orthorhombic Ni2CuSn intermetallic in Ama2, (100) facet, 4.2 Å slab
functional: GGA-PBE
vacuum work function: 4.4 eV

orthorhombic CoTe2 in Pnnm, (001) facet, 7.8 Å slab
functional: GGA-PBE
vacuum work function: 4.6 eV

ordered Sn0.5Ge0.5Se2, neutral Ge vacancy defect (VGe) in a sheet, simulation box of 36 atoms
functional: GGA-PBE
remark: doubtful
vacuum work function: 5.5 eV

MoSi2-type Al2Fe in I4/mmm, (100) facet, 8.9 Å slab
functional: LDA
remark: doubtful
vacuum work function: 4.2 eV

tetragonal SnSi2 (tin silicide) in I4_1/amd, (110) facet, 8.7 Å slab
functional: LDA
vacuum work function: 4.8 eV

monoclinic YCI in C2/m, 2D form, 2L
functional: r2SCAN+rVV10
vacuum work function: 4.4 eV

ordered Ta0.5Nb0.5C, thin (10-10)-oriented layer, approximately 8 Å thick
functional: r²SCAN
vacuum work function: 4.6 eV

tetragonal GeAlAsSe in P4/mmm, (110) facet, 11.0 Å slab
functional: GGA-PBE
vacuum work function: 4.3 eV

delta-WN in P-6m2, (11-20) surface, 5.7 Å film
functional: GGA-PBEsol
vacuum work function: 4.5 eV
measured: WN (phase not stated): work function = 5 eV (capacitor top electrode material)

tetragonal NiCuAl2 intermetallic in P4/mmm, (110) facet, 6.2 Å slab
functional: LDA
vacuum work function: 4.9 eV

orthorhombic CoCuSi2 (cobalt copper silicide) in Pmn2_1, (100) facet, 3.4 Å slab
functional: LDA
vacuum work function: 4.9 eV

TaMo3N4 (tantalum molybdenum nitride), thin (10-10)-oriented layer, ~7 Å thick, outermost N replaced by P
functional: GGA-PBE
vacuum work function: 5.1 eV